With HSE06 hybrid DFT, we obtain for InMg<sub>2</sub>Sr (F-43m) an E<sub>form</sub> of -0.2 eV/atom.
With optB88-vdW, we obtain for Be<sub>2</sub>Li<sub>3</sub>NaTe<sub>4</sub> (Cm) (remark: doubtful: it includes the strain energy of another functional's geometry) an E<sub>form</sub> of -0.7 eV/atom.
Calculations on Al<sub>2</sub>In<sub>4</sub>NAs<sub>5</sub> (Pm) with rev-vdW-DF2 yield an E<sub>form</sub> of -0.2 eV/atom.
With optB88-vdW, we obtain for PdPtTa<sub>2</sub> (Cmmm) an E<sub>form</sub> of -0.5 eV/atom.
Calculations on BaSrGa4 (F-43m) with DFT (PBEsol) yield an E<sub>form</sub> of -0.4 eV/atom.
With HSE06 hybrid DFT, we obtain for CdZn3Te4 (Pmm2) an E<sub>form</sub> of -0.6 eV/atom.
Calculations on ZrAuCuAl (F-43m) with MACE-MPA-0 (machine-learned potential) yield an E<sub>form</sub> of -0.4 eV/atom.
Calculations on NbNiB (P-62m) with r2SCAN meta-GGA yield an E<sub>form</sub> of -0.6 eV/atom.
With PET-MAD-S 1.6 (machine-learned potential), we obtain for Zn<sub>2</sub>Pd<sub>3</sub>Mg<sub>3</sub> (Immm) an E<sub>form</sub> of -0.6 eV/atom.
With r2SCAN meta-GGA, we obtain for FrK2I2Cl (#8) an E<sub>form</sub> of -1.9 eV/atom.
Calculations on PtCo (R-3m) with r2SCAN meta-GGA yield an E<sub>form</sub> of 0.0 eV/atom. In the lab, PtCo (P4/mmm) shows a formation enthalpy of -26.8 kJ/mol (ordered).
Calculations on NiHf<sub>4</sub>Ge (I422) with DFT (PBEsol) yield an E<sub>form</sub> of -0.5 eV/atom.
With vdW-DF3-opt1, we obtain for AlInSe<sub>2</sub> (C2/m) (remark: doubtful: it includes the strain energy of another functional's geometry) an E<sub>form</sub> of -0.6 eV/atom.
With MACE-MPA-0 (machine-learned potential), we obtain for GaRhIrTi (F-43m) an E<sub>form</sub> of -0.8 eV/atom.
Calculations on Lu<sub>4</sub>PAsBiSb (P2/m) with MACE-MPA-0 (machine-learned potential) yield an E<sub>form</sub> of -1.2 eV/atom.
With PET-OMAD-S+D3(BJ) (machine-learned potential), we obtain for MgAu<sub>2</sub>SiSe<sub>2</sub>Te<sub>2</sub> (C2) an E<sub>form</sub> of -0.2 eV/atom.
With HSE06+D3(BJ), we obtain for AuSCl (P-1) an E<sub>form</sub> of -0.2 eV/atom.
With AM05, we obtain for Sn<sub>2</sub>ZnMgSe<sub>3</sub>Te (Cm) an E<sub>form</sub> of -0.5 eV/atom.
Calculations on PdBaAs<sub>2</sub> (Cmcm) with HSE06 hybrid DFT yield an E<sub>form</sub> of -0.9 eV/atom.
Calculations on Cd<sub>2</sub>Cu<sub>2</sub>MgSr (P-3m1) with r2SCAN meta-GGA yield an E<sub>form</sub> of -0.1 eV/atom.
Calculations on ZnRh<sub>2</sub>Hf (Fm-3m) with RPA@r2SCAN yield an E<sub>form</sub> of -0.9 eV/atom.
Calculations on Pb<sub>4</sub>O<sub>2</sub>SBr<sub>2</sub> (C2/m) with rSCAN (remark: doubtful: it includes the strain energy of another functional's geometry) yield an E<sub>form</sub> of -1.2 eV/atom.
Calculations on GaAlPBi (P3m1) with PET-OMat-S (machine-learned potential) yield an E<sub>form</sub> of -0.1 eV/atom.
With r2SCAN meta-GGA, we obtain for Zn<sub>3</sub>Pb<sub>2</sub>S<sub>2</sub>Te<sub>3</sub> (R3m) an E<sub>form</sub> of -0.5 eV/atom.